fluorinated monoclinic HfO2(001), with 7.6 bridging F per nm², recoil ejection of O from the surface, T = 0 K, cell area A = 1.06 nm², E_recoil = 12.16 eV, outward and ⊥ surface, O bound to 3 substrate Hf atoms, height −1.71 Å relative to the topmost atom, single trajectory by r2SCAN molecular dynamics => normal component of the O kinetic energy after 4.51 fs 11.27 eV, normal component of the O kinetic energy after 9.29 fs 9.50 eV, normal component of the O kinetic energy after 13.69 fs 7.41 eV, normal component of the O kinetic energy after 19.94 fs 4.86 eV, normal component of the O kinetic energy after 27.4 fs 3.57 eV, normal component of the O kinetic energy after 34.73 fs 2.51 eV
Cl/SiO₂(101) (α-cristobalite, Cl coverage 4.9 nm⁻²), recoil ejection of O from the surface, T = 0 K, cell area A = 1.63 nm², E_recoil = 11.28 eV, outward and ⊥ surface, O bound to 2 substrate Si atoms, height −1.87 Å relative to the topmost atom, single trajectory by r2SCAN molecular dynamics => normal component of the O kinetic energy after 90.35 fs 0.31 eV, normal component of the O kinetic energy after 117.35 fs 0.32 eV, normal component of the O kinetic energy after 141.35 fs 0.31 eV
initially bare TiN(100), then modified (N replaced by O: 2.8 per nm²), recoil ejection of O from the surface, T = 0 K, cell area A = 0.71 nm², E_recoil = 9.485 eV, outward and ⊥ surface, O bound to 5 substrate Ti atoms, height −0.14 Å relative to the topmost atom, single trajectory by r2SCAN molecular dynamics => normal component of the O kinetic energy after 49.74 fs 1.60 eV, normal component of the O kinetic energy after 62.43 fs 1.34 eV
fluorinated monoclinic ZrO2(001), with 7.5 bridging F per nm², recoil ejection of O from the surface, T = 0 K, cell area A = 1.07 nm², E_recoil = 10.43 eV, outward and ⊥ surface, O bound to 2 substrate Zr atoms, height −0.22 Å relative to the topmost atom, single trajectory by r2SCAN molecular dynamics => normal component of the O kinetic energy after 65.07 fs 0.84 eV